DFT results

- Ge3Si4C3 (R3m): revTPSS (remark: doubtful: it includes the strain energy of another functional's geometry) E_form 0.42 eV per atom
- La3Au3Sb2AsH3 (R3): SCAN E_form -0.94 eV per atom
- Ag3CoCu6Al2 (Cm): DFT-PBEsol E_form 0.02 eV per atom
- Zr2NiGeSi (C2/m): SevenNet-l3i5 (machine-learned potential) E_form -0.91 eV per atom
- In2Cu2BiSb (P-4m2): DFT (r2SCAN) E_form 0.05 eV per atom
- MoPtAl (Cmmm): DFT (r2SCAN) E_form -0.43 eV per atom
- Ba2ZnAsBi (Cmc21): WC (remark: doubtful: it includes the strain energy of another functional's geometry) E_form -0.87 eV per atom
- MgCdCu3Sn (P63mc): WC E_form -0.07 eV per atom
- AgGaSTe (R3m): r2SCAN+rVV10 (remark: doubtful: it includes the strain energy of another functional's geometry) E_form -0.20 eV per atom
- CoAl2SeO8 (Cmmm): DFT-PBEsol E_form -1.76 eV per atom
- MgCd2Zn2O5 (C2221): TPSS (remark: doubtful: it includes the strain energy of another functional's geometry) E_form -1.49 eV per atom
- HfTa6Nb2 (P-3m1): PET-OMat-S (machine-learned potential) E_form 0.04 eV per atom
- V6GaPt (Pm-3): MACE-MPA-0 (machine-learned potential) E_form -0.32 eV per atom
- KLaBr4 (P4/mmm): PET-MAD-S 1.6 (machine-learned potential) E_form -2.31 eV per atom
- Rb2LiSbF6 (Fm-3m): hybrid DFT (HSE06) E_form -2.66 eV per atom
- Ni2Co7 (Immm): optPBE-vdW (remark: doubtful: it includes the strain energy of another functional's geometry) E_form 0.01 eV per atom